formula  symmetry  functional  V/N [Å^3/atom]
Ag<sub>5</sub>Pd<sub>6</sub>Mg  Cmmm  PBEsol  15